transfer of CO from Rh(acac)(CO)* to the surface, forming Rh(acac)* and CO*, on Rh(100), acac: acetylacetonate by rev-vdW-DF2 (remark: this method missed its lab check) -> activation barrier relative to the adsorbed reactant 0.48 eV
the reaction COH* → CO* + H* on Ir(100) by RPBE//rev-vdW-DF2 -> activation barrier relative to the adsorbed reactant 0.89 eV
reaction MoH2Cp2* → MoH2(Cp)* + (Cp)* on Mo(110) precovered with 11.4 NH per nm², 1.75 nm² cell by rev-vdW-DF2 (remark: this method missed its lab check on clean surfaces' barriers; it may split as it lands) -> activation barrier relative to the adsorbed reactant 1.83 eV
reaction Ru(cymene)(tmm)* → Ru(CH2C(CH)CH2)(cymene)* + H* on Ru(0001) precovered with 10.1 H per nm², 1.59 nm² cell, cymene: p-cymene, tmm: trimethylenemethane by r2SCAN+rVV10//rev-vdW-DF2 (remark: the same calculation in rev-vdW-DF2 missed its lab check on clean surfaces' barriers; the search may have missed a lower arrangement of the layer) -> activation barrier relative to the adsorbed reactant 0.42 eV